Ca$_{2}$AuZn$_{4}$Ga$_{3}$ (space group No. 115)
functional: DFT-r2SCAN
gallium 4p occupation number per atom: 3.3
band center ε_4p − E$_{F}$ of occupied Ga states: -2.54 eV